First-principles data

Formula	Case	Method	Ru-C bond length in the transition state (breaking bond) [Å]	Transition-state imaginary-mode wavenumber with immobile slab atoms, sign dropped [1/cm]	q_Bader(ads) at the TS [e]	Zero-point vibrational energy correction to the forward reaction barrier [eV]
reaction RuO(tmm)* → RuO* + tmm* on Ru(0001)	tmm: trimethylenemethane	rev-vdW-DF2	2.83	53	-0.46	0.05
reaction Ru(dmbd)(CO)2* → Ru(dmbd)(CO)* + CO* on Al-terminated RuAl(100)	dmbd: 2,3-dimethylbutadiene	rev-vdW-DF2	2.61	8	-2.75	0.00